First-principles data

According to r²SCAN, Ti2VZnN (P4/mmm) has a reflectance (450 nm) of 53 %, a reflectance (550 nm) of 58 %, a reflectance (633 nm) of 54 % and a reflectance (650 nm) of 55 %.

According to r²SCAN, InCdAuCa (Cmc2₁, no. 36) has a reflectance (450 nm) of 62 %, a reflectance (550 nm) of 56 %, a reflectance (633 nm) of 53 % and a reflectance (650 nm) of 54 %.

According to r²SCAN, IrRhNbTa (I4̄m2, no. 119) has a reflectance (450 nm) of 61 %, a reflectance (550 nm) of 58 %, a reflectance (633 nm) of 52 % and a reflectance (650 nm) of 50 %.

According to r²SCAN, V2Mn3Si (Cmmm) has a reflectance (450 nm) of 51 %, a reflectance (550 nm) of 49 %, a reflectance (633 nm) of 51 % and a reflectance (650 nm) of 51 %.

At the r²SCAN level, Pt₂PdYGe₂ (P3̄m1, no. 164) shows a reflectance (450 nm) of 41 %, a reflectance (550 nm) of 55 %, a reflectance (633 nm) of 61 % and a reflectance (650 nm) of 62 %.

At the r²SCAN level, IrY₅Se₄ (I4/mmm, no. 139) shows a reflectance (450 nm) of 31 %, a reflectance (550 nm) of 21 %, a reflectance (633 nm) of 28 % and a reflectance (650 nm) of 28 %.

According to r²SCAN, Mg₃ScLa₄ (P4/mmm, no. 123) has a reflectance (450 nm) of 56 %, a reflectance (550 nm) of 59 %, a reflectance (633 nm) of 60 % and a reflectance (650 nm) of 59 %.

At the r²SCAN+rVV10 level, BiSb2 (P-3m1) shows a reflectance (450 nm) of 78 %, a reflectance (550 nm) of 77 %, a reflectance (633 nm) of 70 % and a reflectance (650 nm) of 70 %.

According to r²SCAN, Au₁₁BaSi (C2/m, no. 12) has a reflectance (450 nm) of 50 %, a reflectance (550 nm) of 62 %, a reflectance (633 nm) of 68 % and a reflectance (650 nm) of 68 %.

At the r²SCAN level, HfNiPdSn (F-43m) shows a reflectance (450 nm) of 43 %, a reflectance (550 nm) of 44 %, a reflectance (633 nm) of 51 % and a reflectance (650 nm) of 50 %.

According to r²SCAN, MnP-type tungsten monophosphide has a reflectance (450 nm) of 48 %, a reflectance (550 nm) of 53 %, a reflectance (633 nm) of 55 % and a reflectance (650 nm) of 55 %.

According to r²SCAN, Ir₂ZrMg₂ (Cmmm, no. 65) has a reflectance (450 nm) of 47 %, a reflectance (550 nm) of 62 %, a reflectance (633 nm) of 62 % and a reflectance (650 nm) of 62 %.